β-Si3N4 [P63/m], Ge on Si's site next to a vacancy of N, on the N site with 3 Si neighbours at a mean 1.74 Å, net spin 0 μB at charge -1 and 1 μB at charge -2, in a metastable form at charge -1 | r²SCAN (remark: such energies were too low in their lab check) | vertical PL energy, conduction band electron captured by the defect at q = -1 0.08 eV | vertical photoionization energy for electron emission from charge state -2 2.00 eV | vertical photoluminescence energy for hole capture at charge -2 2.99 eV | vertical hole photoionization energy of the defect in charge state -1 4.91 eV
Pd3TlH [Pm-3m], r2SCAN structure | LAK | ρ₀λ product (constant mean free path approximation) 49.9 ×10⁻¹⁶ Ω m²
3R-MoS2 [R3m], Nb on Mo's site, with the pure elements as reservoirs | HSE06 (remark: a hybrid suits this metal reservoir poorly; not checked against measurements) | defect formation enthalpy with the Fermi energy at midgap -1.37 eV | most stable charge state with the Fermi level at midgap -1 e | formation energy E_f of the defect with charge -1 for a Fermi level at the top of the valence band -0.70 eV
polar orthorhombic HfO2 (space group Pca2_1) with 6.25% of the cations replaced by La and 6.25% by Nb, Hf28La2Nb2O64 SQS (one configuration), (001) film, in-plane strain +2% biaxial, single domain, long axis labelled 1, polarization axis labelled 3 with its sense taken from the fluorite parent | GGA-PBEsol (remark: not checked against measurements) | piezoelectric tensor component e33 -2.28 C/m2 | piezoelectric tensor component e31 -3.61 C/m2 | piezoelectric tensor component e32 -2.06 C/m2 | piezoelectric tensor component e15 -0.67 C/m2 | piezoelectric tensor component e24 0.43 C/m2
bare Si(100) slab with p(2×2) dimer buckling, F atom (in C4F6, which has no bond to the surface; bonded to C; F-C 1.30 Å; one of 2 alike) of reacted octafluorocyclobutane (split into C4F6 (with no bond to the surface) and 2 × F (on Si)), adsorption density 0.85 nm⁻² | r2SCAN+rVV10 (remark: other products may be lower) | height relative to the topmost heavy atom of the surface before adsorption 4.6 Å
bulk tetragonal (P42/nmc) Hf0.5Zr0.5O2, ordered alloy, clamped to the polar phase's lattice in its (100) plane, pseudocubic indices, fourfold axis in the plane along the polar phase's long axis | r2SCAN+rVV10 (remark: not checked against measurements) | edge a of its 12-atom cell 5.245 Å | edge b of its 12-atom cell 5.035 Å | edge c of its 12-atom cell 5.057 Å
an isolated pair of neutral H and Os atoms, lowest electronic state found, relative to the separate atoms | scalar-relativistic MP2 (remark: not checked against measurements; lacks spin-orbit coupling, which matters here) | pair potential V(r) at r = 1 Å 5.905 eV | pair potential V(r) at r = 1.1 Å 2.022 eV | pair potential V(r) at r = 1.2 Å -0.306 eV | pair potential V(r) at r = 1.3 Å -1.630 eV
columbium [No. 229], cobalt–vacancy pair moving on the niobium sublattice, path: the lowest for long-range travel | GGA-PBEsol (remark: an unconfirmed saddle; this method missed its lab check) | migration volume ΔV_m = ∂E_m/∂P 2.5 Å³
hcp Ru asymmetric 70° GB (10 -6 -4 1)/(8 -6 -2 -9) with interstitial C, position 9 in the MLIP stability order of 94 sites (most stable = 1), coverage of 0.99 solute atoms per nm² | GGA-PBEsol (remark: not checked against measurements) | binding energy relative to the solute's most stable bulk Ru site, negative when bound -1.34 eV
isolated neutral Ne–Sr atom pair, most stable electronic state found, plus sign indicates excess positive charge on the Sr side | scalar-relativistic r2SCAN | net electric dipole at a pair distance of 1.8 Å -1.39 D | net electric dipole at a pair distance of 2 Å -1.62 D | net electric dipole at a pair distance of 2.2 Å -1.75 D | net electric dipole at a pair distance of 2.4 Å -1.76 D | net electric dipole at a pair distance of 2.6 Å -1.66 D | net electric dipole at a pair distance of 2.8 Å -1.47 D
InMe3 adsorbed on hydroxylated monoclinic ZrO2(-111), with 4.5 bridging OH per nm², coverage 0.75 × 10¹⁴ cm⁻², molecular state | ωB97M-V//r2SCAN+rVV10 (remark: not checked against measurements; a bond of the surface opens) | E_slab+ads − E_slab − E_ads,free -1.42 eV
amorphous oxide of In and Zn in the atomic ratio 1:5, O atom (bonded to 1 In and 3 Zn; 3.20 Å from the defect) at an O vacancy (charge 0; the missing O was bonded to 3 In; nearest metals In at 1.8 Å, In at 1.9 Å, In at 2.3 Å, Zn at 3.1 Å and Zn at 3.2 Å) | r²SCAN (remark: not checked against measurements; a learned potential made the glass; with the core hole its sign may differ) | O 1s binding energy shift without final-state effects, relative to the O average in the defect-free film 0.18 eV | initial-state O 1s core-level shift (CLS) from the same atom's binding energy in the pristine structure -0.09 eV
B-doped wurtzite Al0.67Sc0.33N with B on 8.33% of cation sites, (0001) film, in-plane biaxial strain 0%, a single quasi-random Al28Sc16B4N48 configuration, best (lowest) unconstrained path found for reversing P in 48 f.u. | r²SCAN (remark: not checked against measurements) | energy barrier to polarisation reversal, ΔE_b 49.8 meV per formula unit
alpha-quartz SiO2 [P3221], interstitial vanadium (V, which isn't a vacancy), in the lowest form on its migration path | r²SCAN (remark: not checked against measurements) | trace of the relaxation volume tensor for q = +2, E_F at the VBM 8.4 Å³ | relaxation volume in charge state +2 with the Fermi level at the conduction band minimum 38.2 Å³
gas-phase reaction Sb(NMe2)3 + NH3 → Sb(NH2)(NMe2)2 + HNMe2 | PBE0-D3(BJ) | magnitude of the imaginary frequency at the transition state 1007 cm-1 | breaking N-H bond length in the transition state 1.386 Å | breaking Sb-N bond length in the transition state 2.216 Å | N-H distance of the forming bond at the TS 1.202 Å | Sb-N distance of the forming bond at the TS 2.433 Å
pristine rhodium (111) substrate, surface Rh atom (bonded to 9 Rh, and to O of the adsorbate; 0.1 Å above the adsorbate-free surface's top heavy atom; one of 2 alike) beside intact adsorbed RuO4, adsorption density 1.01 nm⁻² | r2SCAN on r2SCAN+rVV10 geometries (remark: partly dissociated, with a bond stretched by over 18%; at best metastable, as a reacted form is lower) | atoms-in-molecules (AIM) charge on Rh in the ground state 0.20 e | Bader charge on Rh in the core-hole state, including the charge of the hole 0.05 e
gaseous RhFCl, name: chlorofluororhodium | CCSD(T)//ωB97X-D3(BJ) (remark: not checked against measurements) | vertical ionization energy 10.57 eV | EA_v 2.92 eV | adiabatic electron affinity (EA_a) 3.01 eV | VDE (anion) 3.24 eV
cubic perovskite strontium titanium trioxide, In_{Ti} defect, dopant-favourable growth limit, (Δμ_In, Δμ_Ti) = (-3.1, -8.87) eV with respect to the elements | r2SCAN with HSE06 band edges (remark: not checked against measurements) | formation energy E_f of the defect with charge -1 for a Fermi level at the top of the valence band 2.14 eV | defect formation enthalpy with the Fermi energy at midgap 0.48 eV
amorphous In-Ga-Zn-O (In:Ga:Zn = 5:1:6), Zn atom (bonded to 4 O; 3.82 Å from the defect) at interstitial H (charge -1; as H on metal; nearest metals Zn at 1.6 Å, In at 2.0 Å, Zn at 3.0 Å, Ga at 3.1 Å and Zn at 3.2 Å) | r²SCAN (remark: such values missed their lab check; a learned potential made the glass; usually not the lowest form at this charge; the sign means little, as η is near 1) | ⁶⁷Zn quadrupolar coupling constant C_Q -12.1 MHz | η (EFG) 0.98
TiN(111) bearing a full monolayer of O on the next N sites, one third of them capped with H, vs. amorphous HfO2 at 6.7 OH/nm², initial uptake of MoO2Cl2 after the inhibitor butanethiol (100 Pa; a layer with a one-molecule gap in each cell wherever it stays), under 10 Pa of precursor | transition-state theory on rev-vdW-DF2//r2SCAN+rVV10 (no better than guessing on published processes) (remark: this method missed its lab check on sticking probabilities; first steps on ideal surfaces, not a film's selectivity; one patch of a glass that a learned potential made; the limits are for a further step that takes 1 s or no time; this approach missed its lab check on selectivity; uptake on oxidised TiN is rough) | lower-bound estimate of the decadic logarithm of the uptake-rate ratio of oxidised TiN to HfO2 at 250 °C -2.8 | upper limit of log10 of the uptake rate on oxidized TiN over that on HfO2 at 250 °C 1.2
amorphous InGaZnO4 (a-InGaZnO4), O atom (of a hydroxyl; neighbours Ga at 1.89 Å (which has 4 O), In at 2.25 Å (6 O); H at 0.987 Å; 0.99 Å from the defect) at interstitial H (charge -1; as a hydroxyl; nearest metals Ga at 2.5 Å, Ga at 2.7 Å, In at 2.8 Å, Ga at 3.2 Å and Zn at 3.2 Å) | r²SCAN (remark: not checked against measurements; a learned potential made the glass; it may ionize in a larger cell; metals trap two of the electrons, and in HSE06 such forms are almost never as stable as charge +1; includes a lasting rearrangement of the glass; without the cell's charged background, about 0.2 eV higher per unit of positive charge; with the core hole its sign may differ) | O 1s binding energy shift without final-state effects, relative to the O average in the defect-free film 0.87 eV | initial-state O 1s core-level shift (CLS) from the same atom's binding energy in the pristine structure 0.51 eV
OH-covered β-Ga2O3(010) with 5.8 terminal OH nm⁻² and 5.8 bridging OH nm⁻², band of the O-H stretch of hydrogen-bonded OH bonded to two Ga (the 4th highest in wavenumber of 4 such; 2 modes per cell), 1.4 nm² per periodic cell | GGA-PBEsol (remark: such values missed their lab check in r2SCAN+rVV10) | intensity-weighted ⟨ν̃_harm⟩ 2264 cm-1
wurtzite-type Al0.75Sc0.25N containing Si at 6.25% of cation sites and charge-balancing cation vacancies at 2.08% of cation sites, σ = 0, single SQS configuration, Al32Sc12Si3N48 | LDA | static relative permittivity ε_r normal to c at constant strain 9.62 | static dielectric constant parallel to c at constant strain, ε_∥^S 12.93
Pca2_1 ZrO2:(Al,Y) with 3.12% Al and 3.12% Y on the cation sublattice and 1.56% charge-compensating V_O on the O sublattice, stress-free, single Zr30AlYO63 special quasirandom structure, collective polarization reversal through the nonpolar tetragonal intermediate | GGA-PBEsol (remark: not checked against measurements) | energy barrier to polarisation reversal, ΔE_b 24.4 meV per formula unit | energy of the switched state referenced to the as-built state, dopants staying on the same sites 9.0 meV per formula unit | switched charge density along c divided by two (P_s) 47.5 μC/cm2